Calculations on a superlattice of alternating rutile TiO$_{2}$ and HfO$_{2}$ layers in the (100) orientation (2 and 1 cation planes in turn, stress-free, space group Pnn2, the ideal rutile cell's axes, single domain at 0 K and fixed strain) with DFT (LDA) (remark: the same calculation in r2SCAN+rVV10 missed its lab check; the rutile cell can't hold a distortion that may lower it; the cell is polar, so this may be a frozen ferroelectric's response; undoped rutile TiO2 comes out much too soft) yield a Tr(ε$_{static}$)/3 of 66.1, a static permittivity ε$_{⊥}$ perpendicular to the layers of 53.2, a static κ along the a axis of 53.2, a b-axis static k value of 59.9 and a c-axis static κ of 85.2.

With DFT (LDA), we obtain for polar orthorhombic (Pca21) ZrO2 with Sr on 3.12% of the cation sites and compensating vacancies on 1.56% of the O sites (stress-free, one quasi-random Zr31SrO63 cell) an orientationally averaged static dielectric constant, clamped cell of 24.8, a clamped static relative permittivity along a (long axis) of 21.4, a b-axis static k value at fixed strain of 26.2 and a static dielectric constant along the polar c axis at fixed strain of 26.8.

With DFT-PBEsol, we obtain for rutile TiO$_{2}$ with 1 Ti replaced by Sn in a supercell of 8 formula units (stress-free, space group C2/m, the ideal rutile cell's axes a ≤ b, single domain at 0 K and fixed strain) (remark: the same calculation in r2SCAN+rVV10 missed its lab check; undoped rutile TiO2 comes out much too soft) a Tr(ε$_{static}$)/3 of 281, a static κ along the a axis of 279, a b-axis static k value of 279 and a c-axis static κ of 285.

With DFT-PBEsol, we obtain for monoclinic (P21/c) Hf0.5Zr0.5O2 with Ca on 3.12% of the cation sites and compensating vacancies on 1.56% of the O sites (clamped to the polar phase's (111) plane at +1% biaxial strain, in its own lowest orientation, one quasi-random Zr16Hf15CaO63 cell) (remark: not checked against measurements) an orientationally averaged static dielectric constant, clamped cell of 20.4, a static ε$_{zz}$ at fixed strain, z along the film normal, the long axis at about 55° and the twofold axis at about 55° to z, and z within the obtuse angle of 21.8, an average high-frequency dielectric constant ε$_{∞}$ of 5.26, a smallest principal value of ε$_{r}$^S (static) of 17.6, a second-largest principal static permittivity at constant strain of 21.1 and a largest principal static relative permittivity ε^S of 22.3.

Calculations on Gd,Sc-codoped t-ZrO$_{2}$ (P42/nmc) with 3.12% Gd and 3.12% Sc on the cation sublattice and 1.56% of O sites vacant for charge compensation (fully relaxed Zr$_{30}$GdScO$_{63}$ supercell, one special quasi-random structure) with DFT-PBEsol (remark: the same calculation in r2SCAN+rVV10 missed its lab check) yield an orientationally averaged static dielectric constant, clamped cell of 48.0, a smallest principal value of ε$_{r}$^S (static) of 21.2, a second-largest principal static permittivity at constant strain of 57.7 and a largest principal static relative permittivity ε^S of 65.1.

Calculations on monoclinic (P21/c) HfO2 with Ti on 3.12% of the cation sites (stress-free, one quasi-random Hf31TiO64 cell) with DFT (r2SCAN) yield an orientationally averaged static dielectric constant, clamped cell of 18.3, a smallest principal value of ε$_{r}$^S (static) of 14.9, a second-largest principal static permittivity at constant strain of 19.0 and a largest principal static relative permittivity ε^S of 21.0.

Calculations on P42/nmc-phase ZrO$_{2}$ whose cation sites are 6.25% La and whose O sites are 1.56% vacant, the vacancies compensating the dopant (coherent with the (111) plane of the polar phase at 0% biaxial strain, in its own most stable orientation, one SQS supercell (Zr$_{30}$La$_{2}$O$_{63}$)) with DFT (LDA) (remark: the same calculation in r2SCAN+rVV10 missed its lab check) yield an orientationally averaged static dielectric constant, clamped cell of 45.3, an out-of-plane static permittivity at fixed strain, fourfold axis about 55° from the film normal of 49.3, a smallest principal value of ε$_{r}$^S (static) of 23.5, a second-largest principal static permittivity at constant strain of 48.8 and a largest principal static relative permittivity ε^S of 63.7.

With DFT (r2SCAN), we obtain for polar orthorhombic (Pca21) HfO2 ((011) film at +2% biaxial strain) (remark: not checked against measurements) an orientationally averaged static dielectric constant, clamped cell of 24.1, an out-of-plane static relative permittivity of the film, strain-clamped of 24.3, an average high-frequency dielectric constant ε$_{∞}$ of 4.69, a clamped static relative permittivity along a (long axis) of 20.5, a b-axis static k value at fixed strain of 26.2 and a static dielectric constant along the polar c axis at fixed strain of 25.7.

With DFT (r2SCAN), we obtain for Pca2₁ ZrO$_{2}$ with 6.25% In on cation sites, compensated by vacancies on 1.56% of O sites ((111) film, ε$_{xx}$ = ε$_{yy}$ = 0%, single SQS cell (Zr$_{30}$In$_{2}$O$_{63}$)) (remark: not checked against measurements) an orientationally averaged static dielectric constant, clamped cell of 25.4, an out-of-plane static relative permittivity of the film, strain-clamped of 25.2, an average high-frequency dielectric constant ε$_{∞}$ of 4.98, a clamped static relative permittivity along a (long axis) of 21.3, a b-axis static k value at fixed strain of 26.8 and a static dielectric constant along the polar c axis at fixed strain of 28.2.

Calculations on P42/nmc-phase ZrO$_{2}$ whose cation sites are 12.5% Cr and whose O sites are 3.12% vacant, the vacancies compensating the dopant (fully relaxed Zr$_{28}$Cr$_{4}$O$_{62}$ supercell, one special quasi-random structure) with hybrid DFT (HSE06) (remark: the same calculation in r2SCAN+rVV10 missed its lab check; the tetragonal cell is distorted, and is tetragonal only on average) yield an orientationally averaged static dielectric constant, clamped cell of 25.5, a smallest principal value of ε$_{r}$^S (static) of 23.6, a second-largest principal static permittivity at constant strain of 25.6 and a largest principal static relative permittivity ε^S of 27.3.

Calculations on Ca-doped rutile TiO$_{2}$ with 1 Ca replacing Ti and 1 O vacancy per 16 formula units (lowest arrangement found, stress-free, space group Fmm2, the ideal rutile cell's axes a ≤ b, single domain at 0 K and fixed strain) with DFT-PBEsol (remark: the same calculation in r2SCAN+rVV10 missed its lab check; the rutile cell can't hold a distortion that may lower it; the cell is polar, so this may be a frozen ferroelectric's response; undoped rutile TiO2 comes out much too soft) yield a Tr(ε$_{static}$)/3 of 146, a static κ along the a axis of 112, a b-axis static k value of 112 and a c-axis static κ of 213.

Calculations on P42/nmc-phase Hf$_{0.5}$Zr$_{0.5}$O$_{2}$ whose cation sites are 12.5% Gd and whose O sites are 3.12% vacant, the vacancies compensating the dopant (coherent with the (001) plane of the polar phase at +2% biaxial strain, in its own most stable orientation, one SQS supercell (Hf$_{14}$Zr$_{14}$Gd$_{4}$O$_{62}$)) with DFT-PBEsol (remark: the same calculation in r2SCAN+rVV10 missed its lab check; the tetragonal cell is distorted, and is tetragonal only on average) yield an orientationally averaged static dielectric constant, clamped cell of 31.1, a static permittivity normal to the film at fixed strain, with its fourfold axis in the film's plane of 32.4, a smallest principal value of ε$_{r}$^S (static) of 25.3, a second-largest principal static permittivity at constant strain of 30.8 and a largest principal static relative permittivity ε^S of 37.2.

Calculations on P42/nmc-phase ZrO$_{2}$ whose cation sites are 18.8% Sc and whose O sites are 4.69% vacant, the vacancies compensating the dopant (fully relaxed Zr$_{26}$Sc$_{6}$O$_{61}$ supercell, one special quasi-random structure) with DFT (r2SCAN) (remark: the same calculation in r2SCAN+rVV10 missed its lab check) yield an orientationally averaged static dielectric constant, clamped cell of 30.8, a smallest principal value of ε$_{r}$^S (static) of 24.3, a second-largest principal static permittivity at constant strain of 32.5 and a largest principal static relative permittivity ε^S of 35.7.

Calculations on Al-doped rutile TiO$_{2}$ with 2 Al replacing Ti and 1 O vacancy per 16 formula units (lowest-energy configuration found, (101) film under -1% biaxial strain, space group P1, ideal rutile axes, single domain, 0 K, constant strain) with DFT-PBEsol (remark: the same calculation in r2SCAN+rVV10 missed its lab check; the rutile cell can't hold a distortion that may lower it; a very soft mode makes the permittivity uncertain normal to the film; functionals disagree over twofold along one direction; for one orientation of the dopants; the cell is polar, so this may be a frozen ferroelectric's response; undoped rutile TiO2 comes out much too soft) yield a Tr(ε$_{static}$)/3 of 1420, a static ε$_{r}$ perpendicular to the film surface of 3320, a static κ along the a axis of 177, a b-axis static k value of 140 and a c-axis static κ of 3960.

With DFT (LDA), we obtain for polar orthorhombic (Pca21) ZrO2 with Ge on 6.25% of the cation sites ((001) film at +2% biaxial strain, one quasi-random Zr30Ge2O64 cell) (remark: not checked against measurements) an orientationally averaged static dielectric constant, clamped cell of 28.2, an out-of-plane static relative permittivity of the film, strain-clamped of 30.5, an average high-frequency dielectric constant ε$_{∞}$ of 5.43, a clamped static relative permittivity along a (long axis) of 21.5, a b-axis static k value at fixed strain of 32.7 and a static dielectric constant along the polar c axis at fixed strain of 30.5.

Calculations on (Gd, Nb) co-doped monoclinic HfO$_{2}$ (P21/c) with 12.5% Gd and 12.5% Nb on the cation sites (fully relaxed Hf$_{24}$Gd$_{4}$Nb$_{4}$O$_{64}$ supercell, one special quasi-random structure) with DFT (r2SCAN) yield an orientationally averaged static dielectric constant, clamped cell of 20.0, a smallest principal value of ε$_{r}$^S (static) of 16.0, a second-largest principal static permittivity at constant strain of 20.8 and a largest principal static relative permittivity ε^S of 23.1.

Calculations on Sr-substituted m-phase HfO$_{2}$ (P21/c) with a Sr cation fraction of 3.12% and a compensating O-vacancy fraction of 1.56% (coherent with the (001) plane of the polar phase at -2% biaxial strain, in its own most stable orientation, one SQS supercell (Hf$_{31}$SrO$_{63}$)) with r2SCAN+rVV10 (remark: not checked against measurements) yield an orientationally averaged static dielectric constant, clamped cell of 16.7, a strain-clamped static relative permittivity normal to the film, longest cell axis out of plane and unique twofold axis in plane of 14.6, an average high-frequency dielectric constant ε$_{∞}$ of 4.57, a smallest principal value of ε$_{r}$^S (static) of 14.2, a second-largest principal static permittivity at constant strain of 17.6 and a largest principal static relative permittivity ε^S of 18.2.

With DFT (r2SCAN), we obtain for P42/nmc-phase Hf$_{0.5}$Zr$_{0.5}$O$_{2}$ whose cation sites are 9.38% Be and whose O sites are 4.69% vacant, the vacancies compensating the dopant (fully relaxed Zr$_{15}$Hf$_{14}$Be$_{3}$O$_{61}$ supercell, one special quasi-random structure) (remark: the same calculation in r2SCAN+rVV10 missed its lab check; the tetragonal cell is distorted, and is tetragonal only on average) an orientationally averaged static dielectric constant, clamped cell of 32.9, a smallest principal value of ε$_{r}$^S (static) of 23.7, a second-largest principal static permittivity at constant strain of 32.6 and a largest principal static relative permittivity ε^S of 42.3.

With r2SCAN+rVV10 with PBEsol's Born charges and ε∞, we obtain for an anatase TiO$_{2}$ supercell of 8 formula units with 4 Ti replaced by Ga and 2 O vacancies (most stable configuration found, cell and ions fully relaxed, P1 symmetry, ideal anatase axes (a ≤ b), single-domain response at fixed strain, T = 0 K) (remark: this method missed its lab check; the anatase cell is probably only metastable; the anatase cell is partly reconstructed) a Tr(ε$_{static}$)/3 of 18.3, a static κ along the a axis of 13.1, a b-axis static k value of 22.8 and a c-axis static κ of 19.1.

Calculations on P21/c ZrO$_{2}$ co-doped with 12.5% La and 6.25% Ge on the cation sublattice, charge-compensated by vacancies on 3.12% of O sites (fully relaxed Zr$_{26}$La$_{4}$Ge$_{2}$O$_{62}$ supercell, one special quasi-random structure) with DFT (LDA) yield an orientationally averaged static dielectric constant, clamped cell of 19.9, a smallest principal value of ε$_{r}$^S (static) of 17.1, a second-largest principal static permittivity at constant strain of 20.9 and a largest principal static relative permittivity ε^S of 21.7.

With DFT (LDA), we obtain for P42/nmc-phase HfO$_{2}$ whose cation sites are 6.25% Co and whose O sites are 3.12% vacant, the vacancies compensating the dopant (fully relaxed Hf$_{30}$Co$_{2}$O$_{62}$ supercell, one special quasi-random structure) (remark: the same calculation in r2SCAN+rVV10 missed its lab check; the tetragonal cell is distorted, and is tetragonal only on average; the gap is narrow, which makes responses unsure) an orientationally averaged static dielectric constant, clamped cell of 49.9, a smallest principal value of ε$_{r}$^S (static) of 20.5, a second-largest principal static permittivity at constant strain of 40.7 and a largest principal static relative permittivity ε^S of 88.3.

With DFT-PBEsol, we obtain for P42/nmc-phase ZrO$_{2}$ whose cation sites are 6.25% La and whose O sites are 1.56% vacant, the vacancies compensating the dopant (fully relaxed Zr$_{30}$La$_{2}$O$_{63}$ supercell, one special quasi-random structure) (remark: the same calculation in r2SCAN+rVV10 missed its lab check) an orientationally averaged static dielectric constant, clamped cell of 53.4, a smallest principal value of ε$_{r}$^S (static) of 22.6, a second-largest principal static permittivity at constant strain of 65.2 and a largest principal static relative permittivity ε^S of 72.5.

Calculations on P21/c-phase HfO$_{2}$ with 25% Zr on cation sites, the dopants filling adjacent cation planes in turn, with the plane normal along the polar phase's b axis (variable-cell relaxation to zero stress, Hf$_{24}$Zr$_{8}$O$_{64}$ supercell) with DFT (r2SCAN) yield an orientationally averaged static dielectric constant, clamped cell of 18.2, a smallest principal value of ε$_{r}$^S (static) of 15.0, a second-largest principal static permittivity at constant strain of 18.9 and a largest principal static relative permittivity ε^S of 20.7.

With DFT (LDA), we obtain for a rutile cell of 8 TiO$_{2}$ formula units with substitution of 1 Sr for Ti and 2 F for O (T = 0 K, single domain, strain fixed at the zero-stress geometry, most favorable configuration found, SG Imm2, ideal rutile cell axes, a ≤ b) (remark: the same calculation in r2SCAN+rVV10 missed its lab check; a very soft mode makes the permittivity uncertain along one axis; undoped rutile TiO2 comes out much too soft) a Tr(ε$_{static}$)/3 of 32.1, a static κ along the a axis of 33.8, a b-axis static k value of 33.8 and a c-axis static κ of 28.8.